Compound; Case; Functional; Shortest Hf–O bond [Å]; Largest bonded Hf–O distance [Å]; Interatomic distance of the Hf-O bond (substrate to adsorbate) [Å]
(-111)-oriented monoclinic HfO2 after surface hydroxylation (2.3 × 10¹⁴ terminal and 2.3 × 10¹⁴ bridging OH groups/cm²); "surface Hf atom (bonded to 6 O, and to O of the adsorbate; 1.7 Å below the adsorbate-free surface's top heavy atom) beside adsorbed atomic O, coverage 0.76 per nm²"; r2SCAN+rVV10; 2.02; 2.27; 2.12